Computed values

Within RPBE, a Zr2ZnAl3(10-11) slab in R-3m, no. 166 is found to have an adsorption energy of whole CO2 in RPBE of -1.71 eV.

a MnNb4S8(0001) slab in P63/mmc, no. 194 was studied in RPBE, where its adsorption energy of whole CO2 in RPBE equals -0.24 eV.

Within RPBE, a CaZn11(210) slab in I41/amd, no. 141 is found to have an adsorption energy of whole CO2 in RPBE of -0.16 eV.

Within RPBE, the (111) surface of HfZnAl2 in P4/mmm is found to have an adsorption energy of whole CO2 in RPBE of -0.48 eV.

a LiCu2Sn(11-20) slab in P63/mmc, no. 194 was studied in RPBE, where its adsorption energy of whole CO2 in RPBE equals -0.25 eV.

an orthorhombic barium digermanide(001) slab was studied in RPBE, where its adsorption energy of whole CO2 in RPBE equals -0.53 eV.

Within RPBE, a KPdSn3(112) slab in I4mm, no. 107 is found to have an adsorption energy of whole CO2 in RPBE of -0.10 eV.

a Sc5Te4(110) slab in I4/m, no. 87 was studied in RPBE, where its adsorption energy of whole CO2 in RPBE equals -1.61 eV.

a LuNiGa4(010) slab in Cmcm, no. 63 was studied in RPBE, where its adsorption energy of whole CO2 in RPBE equals -0.19 eV.

The (01-11) surface of Lu2CoGa3 in P-3m1 was studied in RPBE, where its adsorption energy of whole CO2 in RPBE equals -1.64 eV.

Within RPBE, the (001) face of CaNiN (calcium nickel nitride) in P42/mmc, no. 131 is found to have an adsorption energy of whole CO2 in RPBE of -0.87 eV.

Within RPBE, a NdNi2Ge2(103) slab in I4/mmm, no. 139 is found to have an adsorption energy of whole CO2 in RPBE of -0.45 eV.